PET-OMat-S (machine-learned potential) run on B8 MgTe finished: total energy per atom referenced to the wurtzite (B4) structure = 54.57 meV per atom
r2SCAN meta-GGA run on β-GaN (remark: doubtful: it includes the strain energy of another functional's geometry) finished: total energy per atom referenced to the wurtzite (B4) structure = 7.14 meV per atom
r2SCAN meta-GGA run on zinc blende CdS finished: total energy per atom referenced to the wurtzite (B4) structure = 2.69 meV per atom
DFT-LDA run on rock salt ZnTe in Fm3̄m, #225 (remark: doubtful: it includes the strain energy of another functional's geometry) finished: total energy per atom referenced to the wurtzite (B4) structure = 233.6 meV per atom